formula  symmetry  case  theory  remark  result
Sn4CoLa2  Amm2, #38  -  r2SCAN meta-GGA  -  maximum local magnetic moment 1.32 μB; μ0M 0.00 T; absolute DOS spin polarization at EF 0.00 %; E(lowest non-FM order) − E(FM) -23 meV per magnetic atom
Sm5Zn  C2/m  -  r2SCAN meta-GGA  -  ρ_calc 7.37 g/cm³; total density of states (TDOS) at EF 1.13 per eV per atom
AuRhLaGe2  P4/nmm, #129  -  anisotropic Eliashberg theory in r2SCAN  -  anisotropic Migdal–Eliashberg critical temperature Tc calculated with r²SCAN 2.2 K
vacancy-ordered double perovskite WCs2Cl6  -  -  r2SCAN+rVV10  the magnetic order is undecided  maximum local magnetic moment 1.18 μB; μ0M 0.00 T; E(lowest non-FM order) − E(FM) -1 meV per magnetic atom
TiMoS3  P21/m  -  r2SCAN meta-GGA  -  phonon-limited resistivity at 300 K along the most conductive direction (r2SCAN, with any spin-orbit correction) 86.04 μΩ·cm
ZnFe4  I4/m, #87  -  r2SCAN meta-GGA  -  net magnetization 2.13 μB/atom
AlCuTeSe  Cc, #9  -  full matrix elements in PBEsol, on HSE06's bands  -  hole mobility μh (full matrix elements) 230 cm²/(V s)
BaPtGe  P213  -  r2SCAN meta-GGA  -  formation energy from the elements -1.02 eV atom⁻¹
Ti2HfSb  P42/mmc, #131  -  r2SCAN, from the Fermi surface  -  average plasma frequency 3.03 eV
V3C  P6322, #182  -  r2SCAN meta-GGA  -  volume per atom 11.7 A^3/atom
wurtz-stannite CdAg2GeS4  -  temperature: 600, bands: hse06, carriers: electrons, doping: 19  r2SCAN's bands fitted to HSE06's (with spin-orbit coupling)  -  SOC-included HSE06 gap of the input bands 1.77 eV
(1 0 3)-oriented AlZr4Ge surface  I422, #97  -  r2SCAN meta-GGA  -  E_surf 2.08 J/m^2